Sn2InCuAg4 (Pm); r2SCAN; enthalpy of formation: 0.08 eV per atom